DFT results

Crystal  Space group  System  Method  Remark  Result
rhombohedral In<sub>2</sub>Ga<sub>2</sub>BAs<sub>5</sub>  R3m  -  r2SCAN  -  near-Fermi-level density of states (DOS, window half-width ≈ 0.4 eV) 0.042 states/eV per atom
hexagonal Ti<sub>3</sub>Cu<sub>4</sub>Ge<sub>2</sub>  P-62m  (10-10) facet, 10.6 Å thick film  HISS  -  calculated VBM–CBM gap 0.00 eV
Sc10Ga3Bi3  P-62m  neutral Bi interstitial, 32-atom cell  PBEsol  -  near-Fermi-level density of states (DOS, window half-width ≈ 0.4 eV) 0.867 states/eV per atom
monoclinic MgZnBi  C2/m  2D slab, layer count 3  vdW-DF3-opt2  -  near-Fermi-level density of states (DOS, window half-width ≈ 0.2 eV) 0.251 states/eV per atom
tetragonal Al<sub>2</sub>MoO<sub>6</sub>  P4<sub>2</sub>/mnm  -  PBEsol  -  calculated maximum gap around the Fermi energy 0.825 eV; calculated occupied-unoccupied gap 0.825 eV
KNbO3  Amm2  Ta substituting for Nb, 1 in 8  optB88-vdW  doubtful: it includes the strain energy of another functional's geometry  substitution energy E<sub>sub</sub> -0.56 eV
monoclinic Ni<sub>3</sub>Si<sub>4</sub>  C2/m  -  PBEsol  -  formation energy -0.49 eV atom⁻¹
Li7VN4  P42/nmc  neutral Li vacancy (next to 4 Li, 4 N and 2 V), 48-atom cell, from the pure elements  GAM  doubtful: it includes the strain energy of another functional's geometry  defect formation enthalpy ΔH<sub>f</sub> 1.40 eV
orthorhombic Ca<sub>3</sub>Al<sub>2</sub>Si<sub>2</sub>  Immm  (010) facet, 8.9 Å thick film  HSE06  doubtful  near-Fermi-level density of states (DOS, window half-width ≈ 0.2 eV) 0.419 states/eV per atom
Ca3Zn  Pnma  -  vdW-DF-cx  doubtful: it includes the strain energy of another functional's geometry  formation energy -0.08 eV atom⁻¹
monoclinic SrAlSiN<sub>3</sub>  P2<sub>1</sub>  neutral Si-site vacancy (V<sub>Si</sub>), 48 atoms per supercell, pure elements as reference  GAM  doubtful: it includes the strain energy of another functional's geometry  defect formation enthalpy ΔH<sub>f</sub> 9.45 eV
tetragonal Ti<sub>2</sub>ZnSb<sub>3</sub>  P-4m2  neutral Sb-site vacancy (V<sub>Sb</sub>) (5-fold site), periodic cell with 24 atoms  SOGGA  -  near-Fermi-level density of states (DOS, window half-width ≈ 0.4 eV) 0.744 states/eV per atom